First-principles data

struvite-type TlMgPO$_{4}$·6H$_{2}$O by r2SCAN+rVV10 -> formation energy -1.47 eV/atom
LaCd$_{3}$C$_{2}$N$_{4}$F$_{5}$ in Cm by HSE06 -> formation energy -1.46 eV/atom
NiLuC$_{2}$ in Cm by r²SCAN -> formation energy -0.41 eV/atom
Al$_{4}$Rh$_{3}$Fe in Im$\bar{3}$m by r²SCAN -> formation energy -0.91 eV/atom
ScZn3 in P63/mmc by r2SCAN+rVV10 -> formation energy -0.33 eV/atom
Rb2PO3F in Pnma by r²SCAN -> formation energy -2.60 eV/atom
InZn$_{2}$Ti$_{2}$ in Cmmm by r²SCAN -> formation energy -0.24 eV/atom
CuAg$_{2}$AsS$_{4}$ in I$\bar{4}$2m by r²SCAN -> formation energy -0.16 eV/atom
Co4H in P-3m1 by r²SCAN -> formation energy 0.05 eV/atom
AlNi$_{6}$Co in P4/mmm by r²SCAN -> formation energy -0.20 eV/atom
MnCo5Ga2 in P4/mmm by r²SCAN -> formation energy -0.19 eV/atom
SnCaSe$_{2}$ in P4/mmm by r2SCAN+rVV10 -> formation energy -1.38 eV/atom